Simulation summary

formula & space group & functional & V/N [Å^3/atom] \\
\hline
Ba$_2$SnAs$_2$ & Immm, No. 71 & r2SCAN & 31 \\